Calculated properties

## Sc2GeTe (space group R3m, #160)
DFT-PBEsol results
intrinsic resistivity at 300 K: 32.5 uOhm cm